Computed values

| Compound | Space group | Theory | Bulk modulus B$_{0}$ [GPa] |
|---|---|---|---|
| nevskite (BiSe) | P-3m1 | r2SCAN+D4 | 33 |
| monoclinic NaV$_{4}$O$_{8}$ | #8 | r2SCAN+U | 100 |
| Zn2FeAlTi2(PO4)6 | R3 | r2SCAN+U | 149 |
| GdV3O9 | C2/c | r2SCAN+rVV10 | 24 |